PET-OMAD-S (machine-learned potential) gives the yttrium scandium nitride YSc2N3 [I4/mmm, no. 139] a bulk modulus of 182 GPa. PBE gives Be3ZnS2Te2 [R3m, no. 160] a bulk modulus of 65 GPa. GFN1-xTB (tight binding) predicts that the indium gallium phosphide In2Ga5P7 [R3m, no. 160] has a bulk modulus of 71 GPa. SevenNet-0+D3(BJ) (machine-learned potential) predicts that WMoS2Se2 [P-6m2, no. 187] has a bulk modulus of 59 GPa. SevenNet-l3i5+D3(BJ) (machine-learned potential) gives ordered Mg0.5Zn0.5Se [R3m, no. 160] a bulk modulus of 53 GPa. PET-OMAD-S (machine-learned potential) predicts that Al2PAs [R3m] has a bulk modulus of 75 GPa. EAM (force field) gives CoPtNi intermetallic [P3m1, no. 156] a bulk modulus of 187 GPa. SevenNet-l3i5 (machine-learned potential) gives Na4SiGeS6 [Cm] a bulk modulus of 25 GPa. Measurements on HfN (Fm-3m) find a bulk modulus of 306 GPa (rock salt). PBEsol predicts that rock-salt HfN [Fm-3m] has a bulk modulus of 288 GPa. r2SCAN predicts that Al4SbAs2P [P-42m, no. 111] has a bulk modulus of 73 GPa. PET-OMat-S (machine-learned potential) predicts that SnSi2Ge3 [P3m1, no. 156] has a bulk modulus of 59 GPa. MACE-MPA-0 (machine-learned potential) gives NaLiTaNbO6 [R3, no. 146] a bulk modulus of 98 GPa. PBEsol gives Al2AsSb [P3m1] a bulk modulus of 61 GPa. PET-MAD-S 1.6+D3(BJ) (machine-learned potential) predicts that Al2B3As5 [Cm, no. 8] has a bulk modulus of 99 GPa. PET-MAD-S 1.6+D3(BJ) (machine-learned potential) gives Al4AsP3 [P-43m] a bulk modulus of 79 GPa. GFN1-xTB (tight binding) gives the cobalt nickel silicide Co3NiSi8 [Pm-3m, no. 221] a bulk modulus of 145 GPa. PET-OMAD-S (machine-learned potential) gives the gold niobium selenide Au3NbSe4 [P-43m, no. 215] a bulk modulus of 36 GPa. PET-OMat-S (machine-learned potential) predicts that WSiC2 [R3m] has a bulk modulus of 216 GPa. PBEsol predicts that Cs2PbGeCl6 [Fm-3m, no. 225] has a bulk modulus of 28 GPa. MEAM (force field) gives MnFeCo intermetallic [P3m1, no. 156] a bulk modulus of 175 GPa. PET-OMat-S (machine-learned potential) gives InGa3SbAs3 [Amm2] a bulk modulus of 50 GPa. PET-OMat-S (machine-learned potential) predicts that IrRhNiAl3 [P4mm] has a bulk modulus of 190 GPa. PBE gives ordered Ta0.75Nb0.25C [P4/mmm, no. 123] a bulk modulus of 321 GPa. PET-OMat-S (machine-learned potential) gives Ta4Nb2CN5 [Pm, no. 6] a bulk modulus of 297 GPa.